crystal; symmetry; method; maximum on-site magnetic moment [μB]; magnetization [T]; min(E_non-FM) − EFM [meV per magnetic atom]
iron vanadium oxide FeV3O9; P6/mcc, hexagonal; r²SCAN+U; 4.02; 0.00; -2